{"compound": "SiI3N(C(CH3)(NCH(CH3)2))(CH(CH3)2) adsorbed on Ni-terminated δ-Ni2Si(100) (axes b < a < c)", "method": "optB88-vdW//rev-vdW-DF2", "remark": "the same calculation in rev-vdW-DF2 missed its lab check on binding energies; a lower, chelated state may have been missed", "harmonic free energy of adsorption at 10 Pa (200 °C) [eV]": -0.49, "harmonic free energy of adsorption at 10 Pa (300 °C) [eV]": -0.16, "harmonic free energy of adsorption at 10 Pa (400 °C) [eV]": 0.17}
{"compound": "cleavage of the Si–Si bond in the Si cluster model SiHF2-SiH3 by HF in water", "system": "associative attack at 1 molar etchant, with 3 more water molecules included explicitly", "method": "ωB97M-V/SMD//B3LYP-D4", "remark": "this method missed its lab check", "gas-phase electronic part of the Gibbs energy barrier at 25 °C [kJ/mol]": 71.7, "continuum solvation part of the Gibbs energy barrier at 25 °C [kJ/mol]": -37.4, "zero-point part of the Gibbs energy barrier at 25 °C [kJ/mol]": -0.4, "thermal enthalpy part of the Gibbs energy barrier at 25 °C [kJ/mol]": 3.3, "entropic (-TΔS) part of the Gibbs energy barrier at 25 °C [kJ/mol]": 39.1}
{"compound": "amorphous InGaZnO_x (In/Ga/Zn molar ratio 5/1/6)", "system": "Zn atom (bonded to 4 O at 1.91 to 1.99 Å) (the lower in coupling of 2 such), melt-quench model no. 2, without defects", "method": "r²SCAN", "remark": "such values missed their lab check; a learned potential made the glass", "quadrupole coupling C_Q of ⁶⁷Zn [MHz]": -14.6, "field-gradient asymmetry η": 0.68}
{"compound": "(0001) LaF3 surface", "system": "reaction La(HCOO)3* → La vacancy + La(HCOO)3(g) at a top La atom (originally bonded to 9 F), surface area of 1.33 nm² per cell", "method": "rev-vdW-DF2//r²SCAN+rVV10", "remark": "not checked against measurements", "desorption energy of the etch product [eV]": 5.33}
{"compound": "the reaction CH3CH2CH2C* → CH3CH2CHC* + H* on Si-terminated tetragonal WSi2(112)", "method": "rev-vdW-DF2", "C-H distance in the transition state (breaking bond) [Å]": 1.61, "magnitude of the transition state's imaginary frequency (rigid slab) [cm-1]": 1132, "net Bader charge on the adsorbate in the transition state [e]": -1.74, "zero-point correction to the forward barrier [eV]": -0.18}
{"compound": "alpha-Al2O3", "space_group": "R-3c", "system": "Cl on O's site next to Si on Al's site, charge 0, atom: Cl with 3 Al at 2.12 to 2.21 Å and 5 O at 2.64 to 2.70 Å, part of the defect", "method": "r²SCAN ΔSCF", "remark": "such values missed their lab check, which had only other elements", "core-level Cl 2p binding-energy shift (relative to Cl on O's site at charge +1) [eV]": -1.20, "initial-state part of the Cl 2p shift (relative to Cl on O's site at charge +1) [eV]": -1.23, "final-state (screening) part of the Cl 2p shift (relative to Cl on O's site at charge +1) [eV]": 0.03}
{"compound": "a-InGaZnO4 obtained at a quenching rate of 270 K ps⁻¹", "system": "H atom (neighbours Ga at 1.76 Å (which has 5 O), In at 2.02 Å (5 O); nearest O at 2.46 and 2.56 Å) at an O vacancy holding one H (charge -1; as H on metal; the missing O was bonded to 2 In and 1 Ga; nearest metals Zn at 1.5 Å, In at 1.9 Å, Zn at 2.1 Å, Zn at 2.6 Å and Ga at 3.0 Å)", "method": "HSE06 on r²SCAN geometries", "remark": "such values missed their lab check, which had only other elements; a learned potential made the glass; metals trap two of the electrons, and in HSE06 such forms are almost never as stable as charge +1; includes a lasting rearrangement of the glass", "quadrupole coupling C_Q of ²H [MHz]": 0.063, "field-gradient asymmetry η": 0.04}
{"compound": "reactant complex of the gas-phase reaction Al(CH3CH(CH3)O)(CH3)2 + Si(OOH)(OSiH3)3 → Al(OOSi(OSiH3)3)(CH3)2 + CH3CH(CH3)OH", "system": "singlet; second reactant: a molecular model of a hydroperoxide; surface modeled: silica", "method": "PW6B95-D3(BJ)//ωB97X-D3(BJ)", "remark": "not checked against measurements", "enthalpy at 298 K relative to the separated reactants [kJ/mol]": -113.6}
{"compound": "2H-phase MoS2 (P63/mmc) with 1% P-for-S substitution (dopant concentration 3.7×10²⁰ cm⁻³)", "system": "neutral dopants periodically arranged in the layered bulk, cell fixed to the undoped r2SCAN+rVV10 one, spin-orbit interaction omitted", "method": "r²SCAN on r²SCAN+rVV10 geometries", "remark": "the same calculation in HSE06 missed its lab check", "theoretical change in the band gap on doping (between the host-like band edges) [eV]": -0.037}
{"compound": "amorphous indium-gallium oxide (3:1 In:Ga)", "system": "O atom (bonded to 1 In and 2 Ga; 3.51 Å from the defect) at interstitial H (charge +1; as a hydroxyl; nearest metals Ga at 2.5 Å, In at 2.7 Å, Ga at 2.9 Å, Ga at 3.2 Å and In at 3.2 Å)", "method": "LAK on r²SCAN geometries", "remark": "such values missed their lab check; a learned potential made the glass", "quadrupole coupling C_Q of ¹⁷O [MHz]": 4.63}
{"compound": "dimerized Ge(100)-(2×1) slab with one Ge–OH and one Ge–H bond per dimer (all Ge–OH on the same side of the row)", "system": "band of the Ge-O stretch of O bonded to Ge and Hf (mixed with the Hf-O stretch of O bonded to Ge and Hf; the higher in wavenumber of 2 such; one mode per cell) at the reacting site after the step O-H* + Hf(NMe2)4 → O-Hf(NMe2)3* + HNMe2, in-plane cell area of 1.3 nm²", "method": "GGA-PBEsol", "remark": "the product may have lower forms", "mean length of the stretching bonds [Å]": 1.775}
{"compound": "free-standing fluorite (Fm-3m) CeO2(110) slab with 8 cation layers", "system": "6 H2O adsorbed on each surface per 42 Å² cell", "method": "LDA on r²SCAN+rVV10 geometries", "remark": "the same calculation in r2SCAN+rVV10 missed its lab check", "surface energy (mean of both faces, relative to the crystal and free H2O at 0 K) [J/m2]": -1.41, "energy change from the bare film (per H2O taken up, negative if favorable) [eV]": -1.191}
{"compound": "isolated H⁰–Ni⁰ atom pair", "system": "lowest-energy electronic state found", "method": "scalar-relativistic r²SCAN", "highest occupied orbital energy (0.05 Å apart) [eV]": -4.73, "highest occupied orbital energy (0.07 Å apart) [eV]": -4.49, "highest occupied orbital energy (0.1 Å apart) [eV]": -4.10, "highest occupied orbital energy (0.125 Å apart) [eV]": -3.81, "highest occupied orbital energy (0.15 Å apart) [eV]": -3.57, "highest occupied orbital energy (0.2 Å apart) [eV]": -3.29}
{"compound": "Σ89 (13 3 0)[001] symmetric tilt grain boundary in bcc Mo", "method": "r²SCAN + Landauer transport", "remark": "this method missed its lab check", "specific resistance [fΩ m²]": 0.739, "mean electron reflection probability [%]": 47.7, "Landauer conductance per area [×10¹⁵ S/m²]": 0.6453}
{"compound": "unsupported 6-cation-layer slab model of the rutile (P42/mnm) SnO2 (101) surface", "system": "3 HF adsorbed on each surface per 27 Å² cell", "method": "r²SCAN+rVV10", "remark": "not checked against measurements", "mean cation Bader charge in cation layer 1 (counted from the surface, mean of both faces) [e]": 2.66, "mean cation Bader charge in cation layer 2 (counted from the surface, mean of both faces) [e]": 2.60, "mean cation Bader charge in cation layer 3 (counted from the surface, mean of both faces) [e]": 2.60}
{"compound": "bare RuAl(110)", "system": "C atom (bonded to 2 O, and to Ru of the surface) of intact adsorbed CO2, coverage 1.00 per nm²", "method": "RPBE ΔSCF on r²SCAN+rVV10 geometries", "remark": "not checked against measurements", "core-level C 1s binding-energy shift (relative to C bonded to 2 O in gaseous CO2, after adding the adsorbate-free surface's work function) [eV]": -5.73}